Simulation summary

Bi at the coincidence interface of Cu(111) with β-Si3N4(0001), one solute atom per 0.50 nm², matched at 9:1 surface cells, rotated by 0°, Si3N4 strained by -0.3% and -0.3% by RPBE (remark: the same calculation in r2SCAN missed its lab check; an idealized interface, with no sites tried inside the Si3N4; the conductor would break within itself first; the fracture surfaces are metastable; includes a transfer of charge that parted faces wouldn't have) -> Rice-Wang change in the work of separation per solute atom (negative if embrittling) (solute on the Si3N4 fracture surface) -0.75 eV
Ti at the Σ5 (001) twist grain boundary in fcc Cu, solute coverage of one atom per 0.64 nm² by GGA-PBEsol (remark: only its sign in r2SCAN was checked against measurements) -> Rice-Wang change in the work of separation per solute atom (negative if embrittling) (solute left where the cleavage finds it) 0.72 eV
Ti replacing Co at the Σ11 (113)[1-10] STGB in fluorite-structure CoSi$_2$, solute coverage of one atom per 0.94 nm² by GGA-PBEsol (remark: not checked against measurements; the fracture surfaces are metastable) -> Rice-Wang change in the work of separation per solute atom (negative if embrittling) (solute left where the cleavage finds it) -0.55 eV
silver at the coincidence interface joining the (111) face of copper to the tantalum-terminated (0001) face of trigonal Ta$_2$N, 1 solute per 0.72 nm², 13:9 surface unit cell match, twist angle 13.9°, Ta$_2$N strain -1.2% and -1.2% by GGA-PBEsol (remark: the same calculation in r2SCAN missed its lab check; an idealized interface, with no sites tried inside the Ta2N; the conductor would break within itself first) -> Rice-Wang change in the work of separation per solute atom (negative if embrittling) (solute on the Ta2N fracture surface) -0.53 eV
C at the Cu(111)/N-terminated wurtzite AlN(000-1) coincidence interface, 1 solute per 0.72 nm², 13:9 surface unit cell match, twist angle 13.9°, AlN strain -2.2% and -2.2% by GGA-PBEsol (remark: the same calculation in r2SCAN missed its lab check; an idealized interface, with no sites tried inside the AlN; the conductor would break within itself first; the fracture surfaces are metastable) -> Rice-Wang change in the work of separation per solute atom (negative if embrittling) (solute on the Cu fracture surface) -0.91 eV
S substituting for Ni at the Σ3 (111)[1-10] symmetric tilt grain boundary in NiAl with the CsCl structure, solute coverage of one atom per 0.57 nm² by r²SCAN (remark: not checked against measurements) -> Rice-Wang change in the work of separation per solute atom (negative if embrittling) (solute at its most stable site on either fracture surface) -3.38 eV, change in the work of separation per area (solute at its most stable site on either fracture surface) -0.95 J/m², free-surface segregation energy from a substitutional site in bulk NiAl (negative if bound) (solute at its most stable site on either fracture surface) -4.94 eV
Zr at the (10-11)[1-210] symmetric tilt grain boundary of hcp Ru, solute coverage of one atom per 0.66 nm² by GGA-PBEsol (remark: only its sign in r2SCAN was checked against measurements) -> Rice-Wang change in the work of separation per solute atom (negative if embrittling) (solute left where the cleavage finds it) -0.68 eV
P replacing Si at the coincidence-lattice interface between Ti(0001) and Si-terminated CoSi$_2$(111), 1 solute per 0.86 nm², 7:12 surface unit cell match, twist angle 10.9°, Ti strain -2.2% and -2.2% by r²SCAN (remark: this method missed its lab check; an idealized interface, with no sites tried inside the Ti; the partner has distorted; the fracture surfaces are metastable; the host has moments that may be an artifact; the interface was relaxed in a higher electronic state; the conductor would break within itself first) -> Rice-Wang change in the work of separation per solute atom (negative if embrittling) (solute on the CoSi2 fracture surface) -0.16 eV, change in the work of separation per area (solute on the CoSi2 fracture surface) -0.03 J/m²
Cl substituting for Si at the coincidence interface of tetragonal MoSi$_2$(110) with N-terminated TiN(111), 1 solute per 0.71 nm², 4:9 surface unit cell match, twist angle 0.1°, TiN strain 0.9% and 0.6% by r²SCAN (remark: this method missed its lab check; an idealized interface, with no sites tried inside the TiN; the fracture surfaces are metastable) -> Rice-Wang change in the work of separation per solute atom (negative if embrittling) (solute on the TiN fracture surface) -0.90 eV, change in the work of separation per area (solute on the TiN fracture surface) -0.20 J/m²
Sn at the Σ3 (112)[1-10] symmetric tilt grain boundary in fcc Rh, one solute atom per 0.71 nm² by RPBE (remark: only its sign in r2SCAN was checked against measurements) -> Rice-Wang change in the work of separation per solute atom (negative if embrittling) (solute left where the cleavage finds it) -0.50 eV
B solute atom in the [001]-tilt Σ5 (210) symmetric grain boundary of bcc Mo, solute coverage of one atom per 0.89 nm² by r²SCAN (remark: only its sign was checked against measurements) -> Rice-Wang change in the work of separation per solute atom (negative if embrittling) (solute at its most stable site on either fracture surface) 0.21 eV, change in the work of separation per area (solute at its most stable site on either fracture surface) 0.04 J/m²
S substituting for Si at the coincidence interface of Si-terminated CoSi2(111) with Ta-terminated WC-type TaN(0001), one solute atom per 0.86 nm², matched at 7:12 surface cells, rotated by 10.9°, TaN strained by -2.2% and -2.2% by GGA-PBEsol (remark: the same calculation in r2SCAN missed its lab check; an idealized interface, with no sites tried inside the TaN; the conductor would break within itself first) -> Rice-Wang change in the work of separation per solute atom (negative if embrittling) (solute on the CoSi2 fracture surface) -0.82 eV